Simulation summary

formula  space group  theory  remark  energy of mixing from Nb2TiVSe8 and Ta2TiVSe8 in the C2/m structure [meV/atom]
TaNbTiVSe8  P-1  r2SCAN meta-GGA  doubtful: it includes the strain energy of another functional's geometry  -0.089